DFT results

Within r²SCAN on HSE06 geometries, As replacing N adjacent to Fe replacing Ga in alpha-GaN (charge +2, spin 5/2, about Cs symmetry, nucleus: Fe with 3 N at 1.91 Å and 1 As at 2.32 Å, part of the defect and with the most spin) (remark: a state with opposed spins is lower; not HSE06's ground state; not a gapped ground state in this method) is found to have an integrated spin magnetization in the atom's Voronoi volume of 3.429 electrons. Y on Hf's site next to interstitial Cu in monoclinic HfO2 [P21/c] (charge +1, spin 1/2, about C1 symmetry, nucleus: Hf with 7 O at 2.05 to 2.20 Å and 1 Cu at 2.55 Å, 2.55 Å from the atom with the most spin) was studied in PBEsol on HSE06 geometries, where its integrated spin magnetization in the atom's Voronoi volume equals -0.004 electrons. Within PBEsol on HSE06 geometries, Ga replacing Si adjacent to Ti replacing Si in 4H-SiC (4H polytype, charge 0, spin 1/2, on the hexagonal site of Si and the quasi-cubic site of Si, about Cs symmetry, nucleus: Si with 4 C at 1.86 to 1.89 Å, 1.86 Å from the atom with the most spin, mean of 2 alike) (remark: probably depends on the cell's size) is found to have an integrated spin magnetization in the atom's Voronoi volume of 0.002 electrons. Ga on Zr's site next to a vacancy of O in monoclinic ZrO2 [P21/c] (charge -2, spin 1/2, on the O site with 3 Zr at a mean 2.09 Å, about C1 symmetry, nucleus: Zr with 7 O at 2.09 to 2.27 Å, 3.36 Å from the atom with the most spin) was studied in DFT-HSE06, where its integrated spin magnetization in the atom's Voronoi volume equals 0.084 electrons, its s contribution to the site's PAW-sphere spin magnetisation equals 0.006 electrons and its d-orbital spin population in the atom's PAW sphere equals 0.055 electrons.